Computed values

* amorphous Ta2O5, reaction Ta-O + H2 → Ta-H + H-O of one molecule with one Ta-O bond, at the bond with the lowest transition state found: rev-vdW-DF2 on r2SCAN+rVV10 geometries (remark: barely checked against measurements; a learned potential made the glass; probably about 0.2 eV too low, to judge by coupled cluster on molecules; the search is unsure in glasses with a metal; reducing the cations instead may be far more favourable; the attacked bond doesn't fully break) E$_{a}$ (from the molecule's lowest state next to the bond) 0.70 eV
* a-SiO$_{2}$ with 4.1 OH/nm², reaction O-H* + Hf(NEtMe)4 → O-Hf(NEtMe)3* + HNEtMe (first ligand exchange), 1.45 nm² supercell: r2SCAN+rVV10 (remark: this method missed its lab check on barriers; a barrierless path may exist; a lower path may exist; one patch of a glass that a learned potential made) E$_{a}$ (relative to the adsorbed state) 0.15 eV, E$_{TS}$ relative to separated reactants -1.33 eV, ΔE‡_rev (adsorbed products) 1.11 eV, maximum uphill energy along the full pathway through desorption, from any state to any later one 0.38 eV
* bare tungsten(110), reaction OctPO3H2 → C8H18O3P* + H* (by C-H scission; OctPO3H2 = octylphosphonic acid), surface cell area 1.48 nm²: r2SCAN+rVV10 (remark: this method missed its lab check on barriers; crowded by its periodic images) activation energy E$_{a}$ referenced to the adsorbed state 0.81 eV, E$_{TS}$ relative to the separated reactants -1.67 eV
* a-HfO$_{2}$ (6.7 OH/nm²), reaction C3H9OSi* + H* → C3H10OSi at a full inhibitor layer of hexamethyldisilazane (bound by SiMe3(NHSiMe3) + H* → SiC3H9* + SiC3H11N; 2.5 per nm²), surface cell area 1.19 nm²: r2SCAN+rVV10 (remark: this method missed its lab check on layers' densities and losses; one patch of a glass that a learned potential made) activation energy 0.80 eV, reaction energy before product desorption 0.79 eV, reaction energy to the separated products 2.28 eV, by-product desorption energy 1.49 eV
* clean (0001) surface of Ru, reaction RuO4 → RuO3* + O* (dissociative adsorption), 1.01 nm² supercell: r2SCAN+rVV10 (remark: this method missed its lab check on barriers; a lower path may exist; no saddle was found) energy barrier measured from the start of the path 0.00 eV
* hydrogen-covered silicon (111) surface, reaction Ge2H6(g) + H* → GeH3* + GeH4(g) (exchange with a surface group; the molecule's Ge atom gives one of its own H atoms to the leaving group, and takes the surface's) at a surface Si atom, 1.15 nm² supercell: ωB97M-V//r2SCAN+rVV10 (remark: not checked against measurements; the saddle covers only part of the step) E$_{a}$ (relative to the adsorbed state) 1.62 eV, E$_{TS}$ relative to separated reactants 1.34 eV, ΔE‡_rev (adsorbed products) 1.75 eV, maximum uphill energy along the full pathway through desorption, from any state to any later one 1.62 eV
* clean (111) surface of Ir, reaction HfCl4 → HfCl3* + Cl* (dissociative adsorption), 1.02 nm² supercell: r2SCAN+rVV10 (remark: this method missed its lab check on barriers; the saddle may be that of another motion) E$_{a}$ (relative to the adsorbed state) 0.49 eV, E$_{TS}$ relative to separated reactants -1.80 eV, barrier for the reverse reaction 0.15 eV, effective energy barrier (largest climb from any state to any later state on the path) 0.49 eV
* clean (010)-oriented β-Ga$_{2}$O$_{3}$ slab, ligand transfer O* + SOCl2 → O-SOCl* + Cl*, which hands Cl to a top Ga atom (originally bonded to 3 O), 1.37 nm² supercell: rev-vdW-DF2//r2SCAN+rVV10 (remark: not checked against measurements; a barrierless path may exist; the surface is metastable, as it has a lower form) activation energy E$_{a}$, referenced to the adsorbed state 0.01 eV, transition state energy with respect to the separated reactants -1.08 eV, reverse activation barrier, E$_{a}$,rev 1.52 eV
* 2×1 reconstruction of the Si$_{0.5}$Ge$_{0.5}$ (100) surface terminated with one chlorine per dimerized atom, reaction Ge2H6 → GeH2(GeH3)* + H*, surface cell area 1.22 nm²: optB88-vdW//r2SCAN+rVV10 (remark: r2SCAN+rVV10 missed its lab check on barriers; a lower, reacted state exists; one random arrangement of the alloy) activation energy E$_{a}$ referenced to the adsorbed state 1.52 eV
* amorphous Al2O3 with 7.2 OH per nm², reaction HfI4 → HfI3* + I*, 1.11 nm² cell: r2SCAN+rVV10 (remark: this method missed its lab check on barriers; includes a surface proton's move; one patch of a glass that a learned potential made; other bonds change too; the slab has a lower form) activation energy E$_{a}$ referenced to the adsorbed state 0.30 eV
* bare TiN(100) surface, reaction Ru(C6H6)(chd) → Ru(chd)* + C6H6* (and then C6H6 leaves to the gas; Ru(C6H6)(chd) = (benzene)(1,3-cyclohexadiene)ruthenium), surface cell area 1.16 nm²: RPBE//r2SCAN+rVV10 (remark: r2SCAN+rVV10 missed its lab check on barriers; a higher saddle may lie on the way; the adsorbed molecule has a nearly broken bond) activation energy E$_{a}$ referenced to the adsorbed state 0.32 eV
* clean ($\bar{1}$11) face of ZrO$_{2}$ in the monoclinic phase, etch step CF3I(g) → CF3 (on 1 O and 1 Zr) + I (on 2 Zr) (CF3I breaking its C-I bond), cell area 1.33 nm²: r2SCAN+rVV10 (remark: not checked against measurements) forward barrier from the adsorbed state 1.84 eV, TS energy relative to isolated reactants 1.14 eV, reverse activation barrier 4.11 eV, overall reaction barrier, taken as the greatest climb from any state to one after it 1.84 eV
* bare copper(111), reaction Ta(NMe2)5 → C10H29N5Ta* + H* (by C-H scission; Ta(NMe2)5 = pentakis(dimethylamido)tantalum), surface cell area 0.88 nm²: RPBE//r2SCAN+rVV10 (remark: r2SCAN+rVV10 missed its lab check on barriers; crowded by its periodic images) activation energy E$_{a}$ referenced to the adsorbed state 0.77 eV, E$_{TS}$ relative to the separated reactants 1.50 eV
* AlN(0001) with 3/4 ML NH$_{2}$ and 1/4 ML NH$_{3}$ on the top-layer Al atoms, reaction Ru(C6H6)(chd) → Ru(C6H6)* + chd (Ru(C6H6)(chd) = (benzene)(1,3-cyclohexadiene)ruthenium), surface cell area 1.00 nm²: rev-vdW-DF2//r2SCAN+rVV10 (remark: r2SCAN+rVV10 missed its lab check on barriers; a lower path may exist; a spin crossing wasn't calculated; the path was followed in a higher electronic state; the polar slab has an unscreened field) activation energy E$_{a}$ referenced to the adsorbed state 2.82 eV, E$_{TS}$ relative to the separated reactants 2.28 eV
* a-Si$_{3}$N$_{4}$ surface bearing 4.3 NH$_{2}$ groups and 4.3 NH groups per nm², reaction tBuCOOH → O2CtBu* + H* (by O-H scission, opening one of the surface's Si-N bonds; tBuCOOH = pivalic acid), surface cell area 1.16 nm²: rev-vdW-DF2//r2SCAN+rVV10 (remark: r2SCAN+rVV10 missed its lab check on barriers; its edge-sharing tetrahedra may be unusually reactive; one patch of a glass that a learned potential made; the slab has a lower form) activation energy E$_{a}$ referenced to the adsorbed state 0.45 eV, E$_{TS}$ relative to the separated reactants -0.55 eV
* otherwise H-terminated Ge(001)-(2×1), reaction SiH3* + H* → SiH2* + H2(g) (elimination from an adsorbed fragment; the group's H leaves with the other site's H) at neighbouring atoms of two dimers in one row (Ge-SiH3 and Ge-H), 2.56 nm² supercell: HSE06-D3(BJ)//r2SCAN+rVV10 (remark: not checked against measurements; may be too high, as the path was followed without spin) activation barrier 2.46 eV